Crystal, Symmetry, Case, Theory, Surface energy [J/m2]
CaCuSb (11-20), P6_3/mmc, 8.8 Å slab, MACE-MPA-0 (machine-learned potential), 0.8